{"compound": "monoclinic As2Se3", "space_group": "P21/c", "system": "O_i center", "method": "r²SCAN+rVV10 with HSE06 band edges", "remark": "a further charge may be stable; a lower state may be missing", "highest stable charge [e]": 0.00, "lowest stable charge [e]": -2}
{"compound": "Si-I", "system": "B_i center", "method": "DD-RSH-CAM", "remark": "a lower state may be missing; the guest may have taken a host atom's site; a further charge may be stable; this method missed its lab check", "highest stable charge [e]": 1}
{"compound": "cubic CaF2", "system": "S_F center", "method": "r²SCAN with HSE06 band edges", "remark": "a further charge may be stable; the carriers may be the host's own; a charge may not be stable; this method missed its lab check", "highest stable charge [e]": 5}
{"compound": "cristobalite-like GeSe2", "space_group": "I-42d", "system": "vanadium at the Ge position", "method": "DD-RSH-CAM", "remark": "a further charge may be stable; this method missed its lab check", "highest stable charge [e]": 0.00}
{"compound": "ordered Ge0.25Si0.75", "space_group": "P-4m2", "system": "P_Si center, chemically ordered alloy, 1c position with a first shell of 4 Si at a mean radius of 2.36 Å", "method": "r²SCAN with HSE06 band edges", "remark": "a further charge may be stable; this method missed its lab check", "highest stable charge [e]": 1, "lowest stable charge [e]": 0.00}
{"compound": "zinc-blende InP", "space_group": "F-43m", "system": "Ba on In's site", "method": "r²SCAN+rVV10 with HSE06 band edges", "remark": "this method missed its lab check", "highest stable charge [e]": 1, "lowest stable charge [e]": -1}
{"compound": "3C-SiC", "system": "P_i center", "method": "DD-RSH-CAM", "remark": "a lower state may be missing; this method missed its lab check", "highest stable charge [e]": 5}
{"compound": "B-Ta2O5", "system": "H_i center", "method": "HSE06 hybrid DFT", "remark": "a lower state may be missing; not checked against measurements", "highest stable charge [e]": 1, "lowest stable charge [e]": -1}